{"formula": "FeIr₈", "sg": "I4/mmm", "xc": "r²SCAN", "largest local moment [μ_B]": 3.03, "spontaneous magnetization [T]": 0.00, "unsigned degree of spin polarisation at EF [%]": 0.0, "lowest energy among non-FM spin configurations, referenced to FM [meV per magnetic atom]": -114}
{"formula": "Ir₂CoGa", "sg": "Fm-3m", "xc": "r²SCAN", "largest local moment [μ_B]": 2.07, "spontaneous magnetization [T]": 0.57, "unsigned degree of spin polarisation at EF [%]": 65, "lowest energy among non-FM spin configurations, referenced to FM [meV per magnetic atom]": 57}
{"formula": "Tl2InCrI6", "sg": "R-3", "xc": "r²SCAN", "largest local moment [μ_B]": 3.23, "spontaneous magnetization [T]": 0.00, "lowest energy among non-FM spin configurations, referenced to FM [meV per magnetic atom]": -17}
{"formula": "Ca₃Cu₂O₄Cl₂", "sg": "I4/mmm", "xc": "r²SCAN", "largest local moment [μ_B]": 0.49, "spontaneous magnetization [T]": 0.00, "lowest energy among non-FM spin configurations, referenced to FM [meV per magnetic atom]": -63}
{"formula": "Ti₂PoS₃", "sg": "P-6m2", "xc": "rev-vdW-DF2", "remark": "the magnetic order is undecided", "largest local moment [μ_B]": 0.38, "spontaneous magnetization [T]": 0.10, "unsigned degree of spin polarisation at EF [%]": 38, "lowest energy among non-FM spin configurations, referenced to FM [meV per magnetic atom]": 1}
{"formula": "antiperovskite Ca₃GeN", "xc": "r2SCAN+rVV10", "remark": "the magnetic order is undecided", "largest local moment [μ_B]": 0.26, "spontaneous magnetization [T]": 0.05, "unsigned degree of spin polarisation at EF [%]": 44, "lowest energy among non-FM spin configurations, referenced to FM [meV per magnetic atom]": 4}
{"formula": "cubic Rb₂MnF₆", "xc": "r²SCAN", "largest local moment [μ_B]": 2.44, "spontaneous magnetization [T]": 0.23, "lowest energy among non-FM spin configurations, referenced to FM [meV per magnetic atom]": 0.0}
{"formula": "LiNi₂FeO₄", "sg": "I-4m2", "xc": "r2SCAN+U", "largest local moment [μ_B]": 3.91, "spontaneous magnetization [T]": 0.00, "lowest energy among non-FM spin configurations, referenced to FM [meV per magnetic atom]": -131}
{"formula": "C15 HfZn₂", "xc": "GGA-PBEsol", "largest local moment [μ_B]": 0.34, "spontaneous magnetization [T]": 0.15, "unsigned degree of spin polarisation at EF [%]": 36, "lowest energy among non-FM spin configurations, referenced to FM [meV per magnetic atom]": 9}
{"formula": "Sc2ZrIn", "sg": "P4/mmm", "xc": "r²SCAN", "largest local moment [μ_B]": 0.83, "spontaneous magnetization [T]": 0.30, "unsigned degree of spin polarisation at EF [%]": 12, "lowest energy among non-FM spin configurations, referenced to FM [meV per magnetic atom]": 16.2}
{"formula": "Sc₆RhTe₂", "sg": "P-62m", "xc": "r²SCAN", "largest local moment [μ_B]": 0.10, "spontaneous magnetization [T]": 0.06, "unsigned degree of spin polarisation at EF [%]": 14, "lowest energy among non-FM spin configurations, referenced to FM [meV per magnetic atom]": 2}
{"formula": "GdCo₂B₂C", "sg": "I4/mmm", "xc": "r²SCAN", "largest local moment [μ_B]": 6.91, "spontaneous magnetization [T]": 0.00, "unsigned degree of spin polarisation at EF [%]": 0.0}
{"formula": "DyMoO₄", "sg": "I4₁/a", "xc": "r²SCAN", "remark": "4f moments left out; the magnetic order is undecided", "largest local moment [μ_B]": 0.45, "spontaneous magnetization [T]": 0.16, "lowest energy among non-FM spin configurations, referenced to FM [meV per magnetic atom]": -2}
{"formula": "calcite-type CrBO₃", "xc": "r2SCAN+U+rVV10", "largest local moment [μ_B]": 2.46, "spontaneous magnetization [T]": 0.00, "lowest energy among non-FM spin configurations, referenced to FM [meV per magnetic atom]": -1}
{"formula": "Zr2Pb2C", "sg": "P-3m1", "xc": "r2SCAN+rVV10", "remark": "the magnetic order is undecided", "largest local moment [μ_B]": 0.04, "spontaneous magnetization [T]": 0.04, "unsigned degree of spin polarisation at EF [%]": 38, "lowest energy among non-FM spin configurations, referenced to FM [meV per magnetic atom]": 2}
{"formula": "Hf₆FeSb₂", "sg": "P-62m", "xc": "r²SCAN", "remark": "the magnetic order is undecided", "largest local moment [μ_B]": 1.68, "spontaneous magnetization [T]": 0.09, "unsigned degree of spin polarisation at EF [%]": 26, "lowest energy among non-FM spin configurations, referenced to FM [meV per magnetic atom]": 2}